Calculated properties

AuScGe (P6₃mc, No. 186), +0.5% [112̄0] uniaxial strain by MS-PBEl → density of states within about 0.2 eV of the Fermi energy 0.308 states/eV per atom
CrGe4 (Im-3m) by HISS → density of states within about 0.2 eV of the Fermi energy 0.356 states/eV per atom, spin polarisation near the Fermi level 41.22 %, maximum local spin moment 3.050 Bohr magnetons
Zr₂TiS₃Se₃ (P3m1, No. 156) by vdW-DF3-opt2 → E_form -1.5 eV per atom
ordered CaTe₀.₂Se₀.₈ (Immm, No. 71), under an applied pressure of 1 GPa by TPSSh → calculated Eg 2.4 eV
Na2MgHgF6 (R3) by LDA → electron effective mass m* 0.62 m_0
TaTiW6 (Cmmm) by r²SCAN → density of states within about 0.2 eV of the Fermi energy 0.580 states/eV per atom
RbTaF3 (Pm-3m), -2.25% biaxial strain in the (001) plane by r²SCAN (remark: without LO-TO splitting) → highest Γ-point phonon frequency 508 cm-1
ZnPdRhY (F4̄3m, No. 216) by HSE → calculated Eg 0.0 eV
InNb₅ (P6̄2m, No. 189) by r²SCAN → E_form 0.2 eV per atom
TaZr₂C₂N (I4/mmm, No. 139) by MACE-MPA-0 (machine-learned potential) → stiffness matrix element C44 153.7 GPa, Poisson's ratio (Voigt–Reuss–Hill average) 0.241, longitudinal sound speed in the polycrystalline material 7.601 km s⁻¹, transverse sound velocity vt of the polycrystalline aggregate 4.439 km s⁻¹, Debye temperature (elastic) 636.3 K
PbMnF₆ (P1̄, No. 2), fixed MnSnF₆ cell by HSE → calculated Eg 4.1 eV
Hg₅MgSe₄Te₂ (P3m1, No. 156) by LC-ωPBE → volume per atom 29 A^3/atom
Ga₄BSb₅ (I4̄m2, No. 119) by HSE → calculated min. direct gap 0.503 eV
CeLi₂CsCl₆ (R3̄, No. 148) by GGA-PBEsol → volume per atom 31 A^3/atom
PdPtFe₂ (P4/mmm, No. 123) by LDA → E_form -0.1 eV per atom
Si₅C (P3m1, No. 156), -1.6% (0001) biaxial strain by HSE → density of states within about 0.2 eV of the Fermi energy 0.046 states/eV per atom, strain-induced change in total energy 6.484 meV per atom, average in-plane stress (tensile positive) -3.864 GPa
GaAlIn₂B₂N₆ (P1, No. 1), under an applied pressure of 4.5 GPa by r²SCAN → lowest q = 0 optical phonon frequency ν_opt (minus sign if imaginary) 117.6 cm-1, average high-frequency dielectric constant 5.367, zero-frequency electronic refractive index (directional average) 2.317
MgSc2N (P63/mmc) by HSE → calculated Eg 0.0 eV
Zn₆PtCu₃Mg₂ (Imm2, No. 44) by LDA (remark: doubtful: it includes the strain energy of another functional's geometry) → energy of mixing ΔE_mix (reference states: MgPt₂Zn₃ and MgCu₂Zn₃, both in space group P6/mmm) -8.636 meV per atom
ordered Hg₀.₆Zn₀.₄Te (I4̄m2, No. 119) by B3PW91 → calculated Eg 0.9 eV
AlPS₄ (I4̄, No. 82), +1% (001) biaxial strain by r²SCAN → unit-cell edge length a 5.646 Å, cell length c 8.615 Å, ρ 2.252 g/cm3, mean distance to the closest neighbouring atom 2.086 Å, distance from phosphorus to the closest atom in its first coordination shell 2.049 Å, longest P bond length in the first coordination shell 2.049 Å
AuSc₂O₂ (I4/mmm, No. 139) by r²SCAN → density of states within about 0.2 eV of the Fermi energy 0.155 states/eV per atom, Drude plasma energy ħω_p averaged over directions 4.450 eV, ωp (basal plane) 5.435 eV, c-axis unscreened plasma energy 0.576 eV, direction-averaged ρλ 20.97 10⁻¹⁶ Ω m², ab-plane ρ × λ 14.06 10⁻¹⁶ Ω m²
ZrGeO₄ (I4₁/amd, No. 141) by r2SCAN+rVV10 → calculated Eg 5.1 eV
RhScTe (F4̄3m, No. 216) by r²SCAN → lowest q = 0 optical phonon frequency ν_opt (minus sign if imaginary) 168.5 cm-1, mean κ_lat (T = 300 K) 12.99 W/(m·K), orientation-averaged phonon thermal conductivity at 300 K for isotopically pure material 13.23 W/(m·K)
Cu₃Rb₂KAsP (R3m, No. 160) by HISS → calculated Eg 2.3 eV
Ti₃S₃Se₂Te (R3, No. 146), under an applied pressure of 1.5 GPa by HSE06+D3(BJ) → volume per atom 19 A^3/atom
NiPd₂RuGe₂ (P4̄m2, No. 115), +1.5% [001] uniaxial strain by SOGGA → calculated Eg 0.0 eV
Ga₂In₅As₇ (R3m, No. 160) by HSE → calculated Eg 0.4 eV
elpasolite ScAgCs₂Br₆ by GW (G0W0@r2SCAN) → calculated min. direct gap 5.463 eV
Nb₂TiZr₃N₆ (C2/m, No. 12) by HSE → density of states within about 0.4 eV of the Fermi energy 0.295 states/eV per atom, highest Γ-point phonon frequency of the simulation cell 596.4 cm-1, energy of mixing ΔE_mix (reference states: ZrNbN₂ and ZrTiN₂, both in space group P4/mmm) -17.66 meV per atom
Ba2HfTiRh2P4 (C222) by r²SCAN → density of states within about 0.2 eV of the Fermi energy 0.393 states/eV per atom
Zr₄CN₃ (P3̄m1, No. 164) by r2SCAN-L → volume per atom 12 A^3/atom